Simulation summary

Formula	Symmetry	Functional	Result
ClGaPo	Pnnm	r2SCAN+rVV10	shortest Ga–Cl distance 2.22 Å; shortest Ga–Po distance 2.72 Å
Ba2Ge3Pd	Fmmm	DFT (r2SCAN)	Ge–Ge nearest-neighbor distance 2.52 Å; shortest Pd–Ge distance 2.52 Å; shortest Ba–Ge distance 3.50 Å; shortest Ba–Pd distance 3.50 Å
CoHfMoTi	P4mm	DFT (r2SCAN)	shortest Ti–Co distance 2.69 Å; shortest Ti–Mo distance 2.70 Å; shortest Hf–Co distance 2.74 Å
Y2Mg3Ag4	P-3m1	DFT (r2SCAN)	Ag–Ag nearest-neighbor distance 2.72 Å; shortest Mg–Ag distance 2.88 Å; shortest Y–Ag distance 2.96 Å
Ti3Mn	Cmcm	DFT (r2SCAN)	shortest Ti–Mn distance 2.71 Å; Ti–Ti nearest-neighbor distance 2.74 Å
strontium molybdate (SrMoO4)	Cmcm	DFT (r2SCAN)	shortest Mo–O distance 1.77 Å; shortest Sr–O distance 2.50 Å
Br6In2Na3Tl	C2/m	r2SCAN+rVV10	shortest Na–Br distance 2.96 Å; shortest In–Br distance 3.28 Å; shortest Tl–Br distance 3.29 Å
CuGa4Rh3Sr2	P-4m2	DFT (r2SCAN)	shortest Cu–Ga distance 2.50 Å; shortest Rh–Ga distance 2.50 Å; shortest Sr–Ga distance 3.30 Å
HfPd12Cu6	R-3	DFT (r2SCAN)	shortest Pd–Cu distance 2.65 Å; Pd–Pd nearest-neighbor distance 2.66 Å; shortest Hf–Pd distance 2.76 Å
In2Mg3S6	P3m1	r2SCAN+rVV10	shortest Mg–S distance 2.40 Å; shortest In–S distance 2.41 Å
CaMg2In8	C2/m	DFT (r2SCAN)	shortest Mg–In distance 3.11 Å; In–In nearest-neighbor distance 3.17 Å; shortest Ca–In distance 3.34 Å
IrS5Y7	Cmc21	DFT (r2SCAN)	shortest Y–S distance 2.71 Å; shortest Y–Ir distance 2.78 Å
FeIr2Si	P4/mmm	DFT (r2SCAN)	shortest Ir–Si distance 2.47 Å; shortest Ir–Fe distance 2.73 Å
rhodium(III) iodide (RhI3)	R-3	r2SCAN+rVV10	shortest Rh–I distance 2.67 Å
Be3Nb	R-3m	DFT (r2SCAN)	Be–Be nearest-neighbor distance 2.15 Å; shortest Nb–Be distance 2.59 Å
CsH4KPd	I-4m2	DFT (r2SCAN)	shortest Pd–H distance 1.65 Å; shortest Cs–H distance 3.04 Å; shortest K–H distance 3.04 Å
Y2Pd2Al	Immm	DFT (r2SCAN)	shortest Pd–Al distance 2.61 Å; shortest Y–Pd distance 2.94 Å
NaO5TeV	P21/c	DFT (r2SCAN)	shortest V–O distance 1.64 Å; shortest Te–O distance 1.91 Å; shortest Na–O distance 2.40 Å
Ca2O6ScTc	P21/c	DFT (r2SCAN)	shortest Tc–O distance 1.94 Å; shortest Sc–O distance 2.07 Å; shortest Ca–O distance 2.35 Å
CoFeNi4	P21/m	DFT (r2SCAN)	Ni–Ni nearest-neighbor distance 2.44 Å; shortest Co–Ni distance 2.46 Å; shortest Fe–Ni distance 2.46 Å
Ca3Ni6Sn5	Immm	DFT (r2SCAN)	shortest Ni–Sn distance 2.54 Å; Ni–Ni nearest-neighbor distance 2.56 Å; shortest Ca–Ni distance 2.96 Å
BrOPaTe	R3m	r2SCAN+rVV10	shortest Pa–O distance 2.25 Å; shortest O–Br distance 3.01 Å; shortest Pa–Te distance 3.10 Å
LiRuF6	R-3	DFT (r2SCAN)	shortest Ru–F distance 1.87 Å; shortest Li–F distance 2.01 Å
F12Hg3Rb2Zn	R-3m	DFT (r2SCAN)	shortest Zn–F distance 1.97 Å; shortest Hg–F distance 2.16 Å; shortest Rb–F distance 2.99 Å